Calculated properties

We ran DFT (PBEsol) on ZrWTi2C4 in R-3m and found that its lattice parameter a is 3.108 Å, its c is 30.52 Å, its crystal density is 8.171 g cm⁻³, its mean nearest-neighbor separation is 2.181 Å and its closest atom–atom distance is 2.162 Å. We ran PBE+D3(BJ) on a Ta substitutional on W (Ta_W) (next to 5 S and 1 Se) in W3S5Se in Cm (1-in-9 replacement) and found that its lattice parameter a is 12.19 Å, its lattice parameter b is 3.202 Å, its c is 9.540 Å, its mean dopant-site bond length (CN = 6) is 2.464 Å and its ΔV/V (per-atom volumes) is -0.040 %. We ran DFT (PBEsol) on a Br substitutional on S (Br_S) (site 2 of 2) in In2S2Se in Cc (25% Br doping) and found that its lattice parameter a is 11.81 Å, its lattice parameter b is 6.810 Å, its c is 7.190 Å, its mean dopant-site bond length (CN = 4) is 2.974 Å and its ΔV/V (per-atom volumes) is 7.207 %. When Ti substituting for V in C40 VSi2 in P6422 (11.1% Ti) is calculated with DFT (r2SCAN), the lattice parameter a is 4.552 Å, the c is 6.350 Å, the mean dopant-site bond length (CN = 10) is 2.603 Å and the ΔV/V (per-atom volumes) is 1.217 %.